{"compound": "amorphous form of Ga2O3", "system": "Ga atom (neighbours O at 1.85, 1.87, 1.88 and 1.88 Å; nearest metal Ga at 2.81 Å; 3.2 Å from the defect) at an O vacancy holding one H (charge 0; as H on metal; the missing O was bonded to 3 Ga; nearest metals Ga at 1.9 Å, Ga at 2.2 Å, Ga at 2.3 Å, Ga at 3.0 Å and Ga at 3.5 Å)", "method": "r2SCAN", "remark": "a learned potential made the glass; this form is never the stable one in HSE06", "s contribution to the local spin moment in the PAW sphere [electrons]": 0.001, "atomic p spin population (PAW sphere) [electrons]": 0.004, "d contribution to the atomic spin moment inside the PAW sphere [electrons]": 0.001}